Simulation summary

At the DFT-r2SCAN level, Tl<sub>2</sub>Ca<sub>2</sub>O<sub>5</sub> [Cmcm] shows a modulus of elasticity in shear of 43 GPa and an E of 114 GPa.